{"compound": "WPtCu", "space_group": "P-6m2, #187", "method": "DFT-HSE06", "DOS near E_F (about ±0.2 eV) [states/eV per atom]": 0.308, "avg. Fermi velocity v_F [10⁵ m/s]": 6.401, "Voigt–Reuss–Hill shear modulus [GPa]": 115.2, "Hill Young's modulus E_H [GPa]": 303.2, "elastic tensor component C11 [GPa]": 466.2, "elastic tensor component C12 [GPa]": 215.9}
{"compound": "BeCd3S2Se2", "space_group": "R3m, #160", "system": "ε_biax = -0.5% in the (10-10) plane", "method": "r2SCAN+rVV10", "calculated energy gap [eV]": 1.33}
{"compound": "Au2Si", "space_group": "Fm-3m, #225", "method": "optB88-vdW", "remark": "doubtful: it includes the strain energy of another functional's geometry", "formation energy per atom [eV per atom]": 0.08}
{"compound": "Y6Ge3Se2S", "space_group": "C2/m", "method": "DFT (LDA)", "cell volume per atom [Å3/atom]": 22.7}
{"compound": "YNiInSi2", "space_group": "I-4m2", "method": "DFT-PBEsol", "elastic tensor component C33 [GPa]": 175.6, "elastic tensor component C44 [GPa]": 11.51, "Poisson's ratio from the Hill-averaged bulk and shear moduli": 0.384, "longitudinal acoustic velocity (polycrystalline average) [km s⁻¹]": 4.889, "aggregate shear-wave velocity V_S [km s⁻¹]": 2.125, "elastic Debye temperature θ_D [K]": 276.9}
{"compound": "Cu2GaAl3", "space_group": "P-4m2", "method": "WC", "DOS near E_F (about ±0.2 eV) [states/eV per atom]": 0.290}
{"compound": "Ga2AlBAs4", "space_group": "P3m1, #156", "method": "DFT-HSE06", "calculated lowest direct band-gap energy E_dir [eV]": 0.577, "hole effective mass m_h* harmonically averaged over directions [mₑ]": 0.194, "Voigt–Reuss–Hill shear modulus [GPa]": 51.88, "Hill Young's modulus E_H [GPa]": 128.4, "elastic tensor component C11 [GPa]": 149.4, "elastic tensor component C12 [GPa]": 46.64}
{"compound": "Zn5NiO6", "space_group": "C2/m", "system": "+3% shear strain between [100] and [010]", "method": "r2SCAN+rVV10", "maximum spin magnetic moment on a single atom [μB]": 1.657, "strain energy per atom [meV per atom]": 2.210, "shear stress component [GPa]": 2.479}